Simulation summary

formula	space group	system	theory	remark	result	lab value
zinc-blende GaN	F-43m	neutral N vacancy, 32-atom cell	DFT (PBE)	doubtful	net spin moment of the cell 0.406 μB; largest spin moment on one atom 0.010 μB	-
ZrTiN2	R-3m	(10-10) surface, 5.3 Å film	optB86b-vdW	doubtful: it includes the strain energy of another functional's geometry	surface energy 3.1 J/m²	-
AlZnMn2(110) surface	#123	5.7 Å thin film	DFT (PBEsol)	-	work function 4.4 eV	-
hafnium germanate	#15	vanadium replacing Hf, on 1 of 4 sublattice sites	B3LYP	-	computed gap between filled and empty levels 3.108 eV; largest spin moment on one atom 1.037 μB	-
NbIr3	Pm-3m	(111) surface, 4.5 Å film	DFT (PBE)	-	computed band gap 0.0 eV	-
Co4AlSiO8	I-4m2	Sn substituting for Co, 1 in 8	DFT (PBE)	-	density of states within about 0.4 eV of the Fermi level 0.435 states/eV per atom; spin polarisation near the Fermi level -98.31 %; net spin moment of the cell 21 μB; largest spin moment on one atom 2.549 μB	-
ordered Ge0.75Si0.25(11-20) surface	#156	H-terminated 7.9 Å slab	DFT (PBE)	-	electron affinity 3.3 eV	-
TaMoN	P4/nmm	(100) surface, 6.2 Å film	DFT (PBE)	-	work function 3.9 eV	-
InB5Al2N8	#119	-	DFT-LDA	-	computed widest gap near the Fermi level 3.139 eV; computed gap between filled and empty levels 3.139 eV	-
alpha-quartz SiO2	P3221	(10-10) surface, 11.4 Å film	DFT (PBEsol)	doubtful: the cell's symmetry or starting geometry may have kept it from a lower structure	surface energy 2.5 J/m²	surface energy 1.03 J/m² (quartz, single crystal, (10-10) face, fracture surface energy, may include dissipation, double cantilever beam cleavage)
Al2Fe3Mo3C2	#115	-	DFT (PBE)	-	formation energy 0.0 eV per atom	-
SrAg2	Imma	-	DFT (PBEsol)	-	density of states within about 0.4 eV of the Fermi level 0.380 states/eV per atom	-
cubic SrTiO3	Pm-3m	Sc substituting for Ti, 1 in 8	DFT (PBEsol)	doubtful	substitution energy 1.8 eV	-
TaSiC2	#160	C(Si)^0, supercell size: 28 atoms, reference: pure elements	DFT (r2SCAN)	-	formation energy 4.7 eV	-
platinum(IV) sulfide	#164	sheet, 2 monolayers	PBE+D3(BJ)	-	cleavage energy 0.6 J/m²	-
AgCuBr2	P3m1	(11-20) surface, 8.3 Å film	DFT-LDA	doubtful: it includes the strain energy of another functional's geometry	surface energy 0.2 J/m²	-